Calculated properties

Formula	Space group	System	Functional	Remark	Result
Ti3Ta3C4Si2	P3m1	-	MS1	doubtful: it includes the strain energy of another functional's geometry	formation enthalpy -0.68 eV per atom
InVO4	F-43m	on the lattice of InTaO4	PBEsol	-	lowest optical-branch frequency at the BZ center (negative for an imaginary mode) 140.4 cm⁻¹